| Formula | System | Method | Remark | Lowest segregation energy, referenced to a substitutional site in bulk Ru (negative values favour segregation) [eV] |
|---|---|---|---|---|
| Co at the (11-23)[1-100] symmetric tilt grain boundary in hcp Ru | one solute atom per 0.83 nm² | RPBE | the same calculation in r2SCAN missed its lab check | -0.25 |